First-principles data

Compound, System, Functional, Remark, Result
Ru(acac)3* → Ru(acac)2* + acac* on Si-precovered Ru(0001) (12.6 Si/nm²), "1.59 nm² cell, acac: acetylacetonate", rev-vdW-DF2, "this method missed its lab check on clean surfaces' barriers; the surface itself rearranges; an adsorbed state may be short-lived; the layer has a lower arrangement that the search missed; the search may have missed a lower arrangement of the layer; the path may rise further; only an estimate, as no saddle converged", barrier height from the adsorbed reactant to the transition state 0.60 eV
RhCl2* → RhCl* + Cl* on Rh(211) already carrying 3.7 × 10¹⁴ P adatoms/cm², A = 1.07 nm², rev-vdW-DF2, this method missed its lab check on clean surfaces' barriers, "barrier height from the adsorbed reactant to the transition state 0.05 eV; reverse barrier referenced to the products adsorbed separately 0.48 eV; ΔEa,app (covered − clean), with gas-phase reference states 0.63 eV"